Crystal; Symmetry; Case; Method; Remark; Result
reaction Al(dmap)* → Al* + dmap* on Cu(111); -; dmap: 1-dimethylamino-2-propoxide; harmonic transition-state theory on r²SCAN+rVV10//rev-vdW-DF2; "the same calculation in rev-vdW-DF2 missed its lab check on barriers; the saddle has no imaginary mode on a rigid slab; DFT didn't follow the whole path"; "log10(k_1/s⁻¹), forward step, T = 200 °C -8.8; log10(k_1/s⁻¹), forward step, T = 300 °C -5.1; log10(k_1/s⁻¹), forward step, T = 400 °C -2.6; log10(k_rev/s⁻¹) at 300 °C, per site at unit coverages 9.1"
bixbyite In2O3; No. 206; Ni-on-In substitution, on In bonded to 6 O at 2.18 Å on average, magnetization 0 μB per cell at charge +1 and 1 μB per cell at charge 0; HISS; -; "mass-weighted lattice relaxation ΔQ between the +1 and 0 charge states 2.45 amu^½ Å; max. atomic displacement, +1/0 0.29 angstrom"
gaseous InCl2(dmp); -; name: dichloro(3-dimethylaminopropyl)indium; ωB97M-V//ωB97X-D3(BJ); -; ΔE for cation relaxation from the neutral equilibrium structure -0.93 eV
T-phase (P42/nmc) ZrO2 (100) film with 6 layers of metal ions and vacuum on both sides; -; indexing cell: 3.6 × 3.6 × 5.2 Å, adsorbates: none; LDA on r²SCAN+rVV10 geometries; "not checked against measurements; the film left that phase as it relaxed, and what it became depends on the search"; "surface excess energy per unit area relative to the parent crystal, averaged over both sides 1.406 J m⁻²; relative energy ΔE referenced to monoclinic P21/c bulk 601.9 meV per cation; absolute value of the vacuum-level discontinuity across the film 0.00 eV"